DFT results

HSE06 run on La2SnO (space group Cmcm, No. 63) finished: net magnetic moment μ = 0.0 μB per atom
r²SCAN run on Lu3GaO6 (space group R-3, No. 148) finished: net magnetic moment μ = 0.0 μB per atom
r²SCAN run on GdCo3Ga2 (space group P6/mmm, No. 191) (remark: the magnetic order is undecided) finished: net magnetic moment μ = 0.7 μB per atom
r²SCAN run on CuAs3 (space group Pmmn, No. 59) finished: net magnetic moment μ = 0.0 μB per atom
r2SCAN+rVV10 run on ZnAlBS4 (space group I-4, No. 82) finished: net magnetic moment μ = 0.0 μB per atom
HSE06 run on tetralithium pyrophosphate (Li4P2O7) (space group P-1, No. 2) finished: net magnetic moment μ = 0.0 μB per atom
r2SCAN+U run on barium manganese tantalate (Ba3MnTa2O9) (space group P-3m1, No. 164) finished: net magnetic moment μ = 0.0 μB per atom
PBEsol run on Ba4SI3 (space group P2/c, No. 13) finished: net magnetic moment μ = 0.0 μB per atom
r²SCAN run on LiTiGa6 (space group P4/mmm) finished: net magnetic moment μ = 0.0 μB per atom
r²SCAN run on ordered Hf0.5Zr1.5N (space group Amm2, No. 38) finished: net magnetic moment μ = 0.0 μB per atom
r2SCAN+U run on Cu5Mn7O16 (space group C2/m, No. 12) finished: net magnetic moment μ = 0.8 μB per atom
r2SCAN+rVV10 run on ordered Mg0.2Zn0.8S (space group I-4, No. 82) finished: net magnetic moment μ = 0.0 μB per atom